Simulation summary

Cl2K4O [I4/mmm, tetragonal] | PBEsol | formation energy: -1.58 eV per atom
titanium palladium antimonide TiPd2Sb [P4/mmm, tetragonal] | PBEsol | electronic DOS in a window of about ±0.2 eV centered on the Fermi energy: 0.602 states/eV per atom | ⟨vF⟩: 3.192 10⁵ m/s | VRH shear modulus G: 54.26 GPa | VRH-averaged elastic modulus E: 146.6 GPa | elastic stiffness c11: 216.8 GPa | elastic stiffness c12: 145.5 GPa